First-principles data

r2SCAN gives Cu2CdGeTe2S2 (space group C2) an occupied S 3p band center relative to the valence band maximum of -4.21 eV.
r2SCAN gives monoclinic Mn1 Na2 Np1 Se4 (space group P2/m, no. 10) an occupied Se 4p band center relative to the valence band maximum of -2.35 eV.
r2SCAN+rVV10 predicts that monoclinic Mn1 Pa1 Rb1 Se4 (space group P2$_1$/m, no. 11) has an occupied Pa 5f band center relative to the valence band maximum of -1.68 eV, a Se 4p electron count per atom (filled states) of 4.6 and an occupied Se 4p band center relative to the valence band maximum of -2.65 eV.
r2SCAN+rVV10 predicts that orthorhombic Cl7 Na2 Rb1 Sn2 (space group Imm2, no. 44) has an occupied Cl 3p band center relative to the valence band maximum of -3.34 eV.
r2SCAN+U+rVV10 predicts that rhombohedral Cl8 Co1 Tl6 (space group R$\bar{3}$m, no. 166) has an occupied Cl 3p band center relative to the valence band maximum of -2.34 eV.
r2SCAN+rVV10 gives orthorhombic Cs2 S4 Si1 Zn1 (space group Fddd, no. 70) an occupied S 3p band center relative to the valence band maximum of -1.83 eV.
r2SCAN predicts that hexagonal Be1 Cr1 La3 S7 (space group P6$_3$, no. 173) has an occupied S 3p band center relative to the valence band maximum of -2.11 eV.
r2SCAN+U gives tetragonal Cl5 Rb2 S1 U1 (space group I4mm, no. 107) an occupied S 3p band center relative to the valence band maximum of -0.31 eV, a Cl 3p electron count per atom (filled states) of 5.4 and an occupied Cl 3p band center relative to the valence band maximum of -2.31 eV.
r2SCAN+rVV10 predicts that orthorhombic Ba1 Cu1 La1 S3 (space group Pnma, no. 62) has an occupied Cu 3d band center relative to the valence band maximum of -1.61 eV, a S 3p electron count per atom (filled states) of 5.0 and an occupied S 3p band center relative to the valence band maximum of -2.53 eV.
r2SCAN+U predicts that orthorhombic Cl5 Cs2 Pu1 (space group Pnma, no. 62) has an occupied Cl 3p band center relative to the valence band maximum of -2.63 eV.
r2SCAN predicts that orthorhombic Cu1 In1 S1 Te2 Zr1 (space group Cmcm, no. 63) has an occupied S 3p band center relative to the valence band maximum of -4.20 eV.
r2SCAN+rVV10 gives monoclinic Ag2 Si1 Te3 (space group P2$_1$/c, no. 14) an occupied Te 5p band center relative to the valence band maximum of -2.83 eV.